At the r2SCAN+rVV10 with HSE06 band edges level, AgScO$_{2}$(01$\bar{1}$2) (R$\bar{3}$m)/ZnTe(110) (F$\bar{4}$3m) shows a valence band discontinuity ΔE$_{v}$ (positive if higher in the film) of -1.57 eV and a conduction band discontinuity ΔE$_{c}$ (positive if higher in the film) of -0.08 eV. At the r2SCAN level, Te on the shared Ge/Si sublattice at the interface of C49-TiSi$_{2}$(010) with Si$_{0.5}$Ge$_{0.5}$(001) (1.62×10¹⁴ per cm²) (remark: a lone dopant may differ; an idealized interface; this method failed its lab check) shows an impurity segregation energy (interface minus bulk Si$_{0.5}$Ge$_{0.5}$) of -2.75 eV. According to r2SCAN, Al_Si at the Ti$_{5}$Si$_{3}$(10$\bar{1}$1)/Si(001) interface (1.69×10¹⁴ per cm²) (remark: another sort of site lies lower; a nearly equal site gives another shift; the contact is strongly strained; an idealized interface; this method failed its lab check) has a relative energy when substituting for Si in the bulk-like region of Si (main interface site = 0) of 1.30 eV, a substitutional impurity energy in the seventh atomic plane of silicon, referenced to the principal interface site of 1.11 eV, a ΔE (substituting for Si in Si atomic layer 3, relative to the main interface site) of 0.00 eV, a solute energy relative to the main interface site (Si site, second atomic layer on the Si side) of 0.09 eV, a substitutional impurity energy in the first atomic plane of silicon, referenced to the principal interfacial site of 0.21 eV and a site energy when replacing titanium in the interior of Ti$_{5}$Si$_{3}$, with the main interface site taken as zero of 0.10 eV. According to r2SCAN+rVV10, the Ni$_{3}$B(001) (Pnma)/SrMoO$_{4}$(101) (I4$_{1}$/a) interface has a shortest distance across the interface of 1.38 Å and an interfacial dipole of 2.20 eV. According to r2SCAN+rVV10, the W(110)–La$_{2}$SiO$_{5}$($\bar{1}$01) interface has an interfacial spacing d of 1.82 Å. At the r2SCAN with HSE06 band edges level, the H-terminated diamond(110)–ZrVSi interface (remark: this method failed its lab check) shows an electron injection barrier of 4.85 eV and a hole injection barrier of 0.44 eV. At the r2SCAN+rVV10 with HSE06 band edges level, Tl(0001)/1L-InSe (remark: this method failed a lab check: a barrier's change between two contacts, against spectra) shows an electron injection barrier of 0.057 eV and a hole injection barrier of 2.355 eV. According to r2SCAN+rVV10, the PbTi$_{3}$O$_{7}$(001) (P2$_{1}$/m)/BeTe(111)B (F$\bar{4}$3m) interface has a work per unit area to separate the interface into two free surfaces of 1.40 J m⁻², a shortest distance across the interface of 1.64 Å and an interfacial dipole of -1.34 eV. At the r2SCAN with HSE06 band edges level, the 6H-SiC(000$\bar{1}$)–PdIn interface (remark: this method failed its lab check) shows an electron injection barrier of 1.32 eV and a hole injection barrier of 1.59 eV. According to r2SCAN+rVV10, Sn(100)/1L-TiS$_{3}$ has a work of adhesion W$_{adh}$ for rigid separation of 0.429 J m⁻², a height of the monolayer above the substrate surface of 3.309 Å, a work function Φ of the contact of 4.200 eV and a vacuum-level shift ΔE$_{vac}$ upon sheet adsorption of 0.770 eV. At the r2SCAN+rVV10 with dielectric-dependent hybrid r2SCAN band edges level, AlInP$_{2}$(100) (P$\bar{4}$m2) [zincblende (110)]/CuAlSe$_{2}$(110) (I$\bar{4}$2d) (remark: not checked against measurements) shows a valence band discontinuity ΔE$_{v}$ (positive if higher in the film) of 0.11 eV and a conduction band discontinuity ΔE$_{c}$ (positive if higher in the film) of -0.08 eV. At the r2SCAN+rVV10 with HSE06 band edges level, SiC$_{2}$N$_{4}$(100) (Pn$\bar{3}$m) with a NbN(10$\bar{1}$0) (P$\bar{6}$m2) overlayer (remark: this method failed a lab check: a barrier's change between two metals on one substrate) shows an electron injection barrier of 3.80 eV and a hole injection barrier of 1.76 eV.